At the RPBE level, the (111) surface plane of nickel monoboride (NiB) (space group Cmcm) (without spin polarization) shows a surface formation energy of 1.35 J/m².

At the r2SCAN level, α-dimagnesium tricarbide shows a net spin moment of 0.00 μB/atom.

According to r2SCAN, the (10-10) surface plane of CoFe5Sc3 (space group P-3m1) has a surface formation energy of 2.22 J/m².

At the r2SCAN level, WHoO4Br (space group P-1) shows a density of 6.61 g/cm^3 and an energy above the lowest-energy combination of other phases of -10 meV/atom.

According to HSE06 with spin-orbit coupling where it matters, over all directions, Si2O3Cl2 (space group I-42d) has an electron effective mass m* of 0.52 mₑ.

At the r2SCAN level, K2Ti5N7 (space group R-3m) shows a compression modulus of 173 GPa.

At the r2SCAN level, Al7Pd16Th6 (space group Fm-3m) shows a net spin moment of 0.00 μB/atom.

At the r2SCAN level, NaGeNbO5 (space group P2_1/c) shows a compression modulus of 81 GPa.

At the r2SCAN level, Ga8Gd16O35 (space group P1) shows a density of 6.92 g/cm^3.

According to PBEsol, CsInF3 (space group Fm-3m) has a compression modulus of 37 GPa.

According to r²SCANh, Mo7Ba24PoO48 (space group P-1) has a net spin moment of 0.00 μB/atom.

At the HSE06 level, ordered CdSe0.25S0.75 (space group Pmn2_1) shows a calculated electronic band gap of 2.04 eV.